Calculated properties

At the DD-RSH-CAM level, Au_{Mo} in 2H-molybdenum disulfide shows a distance from the Au atom to its nearest neighbour, S (charge 0) of 2.35 Å, a displacement of the Au atom from the lattice site (charge 0) of 0.52 Å, a distance from the Au atom to its nearest neighbour, S (charge -1) of 2.34 Å, a displacement of the Au atom from the lattice site (charge -1) of 0.55 Å, a distance from the Au atom to its nearest neighbour, S (charge -2) of 2.34 Å and a displacement of the Au atom from the lattice site (charge -2) of 0.55 Å.

According to r2SCAN+rVV10, Au on W's site in 2H-WS2 in P63/mmc (remark: this charge state isn't settled) has a distance from the Au atom to its nearest neighbour, S (charge -2) of 2.34 Å and a displacement of the Au atom from the lattice site (charge -2) of 0.51 Å.